First-principles data

| Compound | Space group | System | Method | Remark | Result |
|---|---|---|---|---|---|
| HfRhPtZn | I-4m2 | neutral Zn vacancy, 32-atom cell, from the pure elements | r2SCAN meta-GGA | - | E_f 1.8 eV |
| K2MoCl4Br2 | C2/m | - | HSE06 hybrid DFT | - | net magnetic moment μ 0.2 μB per atom |
| Mo3S5Te | - | Se_S (site 3 of 5) in a sheet, 1 of 15 replaced | r2SCAN+D3(BJ) | doubtful | electron affinity 3.8 eV |
| NiSeS | R-3m | - | r2SCAN+D3(BJ) | - | a 3.480 Å; ρ 5.539 g/cm^3; average distance from each atom to its closest neighbor 2.306 Å |
| NbNi2Te2Se | P21/m | - | r2SCAN+D3(BJ) | - | a 7.429 Å; b-axis length 3.565 Å; cell parameter along the c axis 9.999 Å; ρ 7.089 g/cm^3; average distance from each atom to its closest neighbor 2.481 Å; angle between the a and c axes of the conventional cell 105.6 degrees |
| ZrTi2Nb2N5 (zirconium titanium niobium nitride) | I4mm | (110) surface, 8.7 Å thick film | DFT (PBEsol) | - | calculated bandgap 0.0 eV |
| tI32-BaGe3 | - | - | DFT (PBEsol) | - | E_f -0.4 eV per atom |
| TiTa5 intermetallic | P2_1/m | (010) surface, 9.2 Å thick film | r2SCAN meta-GGA | - | calculated bandgap 0.0 eV |
| ordered PbSn2S0.5Se2.5 | P1 | Bi_Se (site 3 of 5), 1 of 10 replaced | HSE06 hybrid DFT | - | substitution energy 1.8 eV |
| ordered Cd0.8Hg0.2S0.6Te0.4 | Cm | (010) surface, 4.3 Å thick film | r2SCAN meta-GGA | - | calculated smallest valence-to-conduction band gap at the same k-point 2.294 eV |
| TaNb2W3 | P4/mmm | (110) surface, 6.8 Å film | HISS+SOC | doubtful: it includes the strain energy of another functional's geometry | surface formation energy 3.4 J m⁻² |
| MgInBr3 (magnesium indium bromide) | Pnma | (010) surface, 3.9 Å thick film | r2SCAN meta-GGA | - | calculated bandgap 4.0 eV |
| FeAg3F7 (iron silver fluoride) | Cmmm | Br_F (2-fold site), with 7.14% bromine | DFT (PBEsol) | not the ground state | density of states within about 0.4 eV of the Fermi energy 0.443 states/eV per atom; spin polarization P close to the Fermi level 17.58 %; total magnetic moment per cell 8.009 Bohr magnetons; maximum spin magnetic moment on a single atom 3.685 Bohr magnetons |
| scandium sesquiselenide | Fddd | (010) surface, 10.7 Å thick film | r2SCAN meta-GGA | - | surface formation energy 0.5 J m⁻² |
| Cs2HgF4 (cesium mercury fluoride) | I4/mmm | (001) surface, 21.4 Å thick film | WC | - | ionization potential 4.8 eV |
| Pd6AuIn5 | Immm | - | r2SCAN meta-GGA | - | E_f -0.5 eV per atom |
| Cu7In intermetallic | Fm-3m | Fe_Cu (next to 10 Cu and 2 In), 1 of 28 replaced | r2SCAN meta-GGA | doubtful | total magnetic moment per cell 2.871 Bohr magnetons |
| Ba6MgPbO2 (barium magnesium lead oxide) | Fm-3m | - | SevenNet-0 (machine-learned potential) | - | E_f -1.3 eV per atom |
| ordered Cd0.875Zn0.125Se0.125Te0.875 | Cm | Sb_Te (site 3 of 7), 1 of 21 replaced | r2SCAN+D3(BJ) | doubtful: it includes the strain energy of another functional's geometry | substitution energy 1.8 eV |
| TiW intermetallic | Pmmn | neutral v_W (next to 4 Ti and 4 W), 32-atom host supercell, Ti-rich regime | DFT (PBEsol) | - | E_f 2.5 eV |
| Ga3AlN3P | R3m | O_N, 1 of 12 replaced | HISS | - | calculated occupied-unoccupied gap 0.522 eV; maximum spin magnetic moment on a single atom 0.062 Bohr magnetons |
| Li2IrBr6 (lithium iridium bromide) | P-31m | - | rVV10 | - | C13 8.45 GPa; C33 29.30 GPa; C44 3.48 GPa; maximum spin magnetic moment on a single atom 0.330 Bohr magnetons; ν (Hill average) 0.329 |
| Hf2TiSe6 (hafnium titanium selenide) | P-31m | sheet, 1L | HSE06+D3 | - | electron affinity 5.0 eV |
| Pt4B (platinum boride) | R-3m | (0001) surface, 15.8 Å thick film | vdW-DF3-opt2 | - | calculated bandgap 0.0 eV |
| TiCoPdGa | F-43m | Hg substituting for Ga, 1 in 8 | rVV10 | doubtful: it includes the strain energy of another functional's geometry | substitution energy 1.4 eV |
| Ni7SiAl8 | Fd-3m | far configuration | DFT-LDA | - | density of states within about 0.4 eV of the Fermi energy 0.334 states/eV per atom |
| ordered TaW0.5Mo0.5Co4 | P3m1 | Nb_Ta (next to 12 Co, 3 Ta and 1 W), 1 of 6 replaced | r2SCAN meta-GGA | - | a 4.738 Å; cell parameter along the c axis 7.760 Å; average distance from the impurity site to the 16 nearest atoms 2.827 Å; relative change in volume per atom 0.093 % |
| HfV3Bi2 intermetallic | Cmcm | - | r2SCAN meta-GGA | doubtful | density of states within about 0.4 eV of the Fermi energy 0.463 states/eV per atom; spin polarization P close to the Fermi level -54.10 %; maximum spin magnetic moment on a single atom 1.834 Bohr magnetons |
| Mo2RhCo5 | Amm2 | Nb substituting for Mo (site 1 of 2), 1 in 8 | r2SCAN meta-GGA | doubtful: the average over energy may be far from the value at the Fermi level itself, and can even change the other way | density of states within about 0.4 eV of the Fermi energy 0.699 states/eV per atom; spin polarization P close to the Fermi level -5.18 % |
| BaAg2SnS2Se2 | C2 | (100) surface, 8.2 Å thick film | PET-OMat-S+D3(BJ) (machine-learned potential) | - | surface formation energy 0.4 J m⁻² |
| CaIrFeGe2 | I-4m2 | (100) surface, 4.1 Å film | HSE06 hybrid DFT | - | net magnetic moment μ 0.6 μB per atom |
| SrBi2S4 (strontium bismuth sulfide) | Cmcm | As_S (next to 4 Bi), with 12.5% arsenic | LAK | - | total magnetic moment per cell 1 Bohr magnetons; maximum spin magnetic moment on a single atom 0.401 Bohr magnetons |